DFT results

* Br6 Cu1 Mn1 in C2/m, neutral V(Br) (site 2 of 2), 24-atom cell, from the pure elements: rVV10 defect formation energy 0.88 eV